Simulation summary

At the r2SCAN+U level, K2SrNiN6O12 (space group No. 202) (remark: without LO-TO splitting) shows a top zone-centre optical mode of 1410 cm⁻¹.
According to r²SCAN, InMg2SbN4 (space group No. 31) (calculated at 300 K) has a phonon frequency at which cumulative κ_lat reaches 50% of the total of 68 cm⁻¹ and a phonon frequency at which cumulative κ_lat reaches 90% of the total of 144 cm⁻¹.